Simulation summary

| compound | functional | remark | k_hop per path along the easiest direction (T = 25 °C) [s⁻¹] | k_hop per path along the easiest direction (T = 100 °C) [s⁻¹] | k_hop per path along the easiest direction (T = 250 °C) [s⁻¹] | k_hop per path along the easiest direction (T = 400 °C) [s⁻¹] |
|---|---|---|---|---|---|---|
| single Ti adatom on bare CoSi2(111), ending in a Si-Co-Si trilayer | transition-state theory on RPBE with r²SCAN+rVV10's prefactor | the same calculation in r2SCAN+rVV10 missed its lab check on barriers | 4.4e-15 | 1.3e-09 | 0.0022 | 6.4 |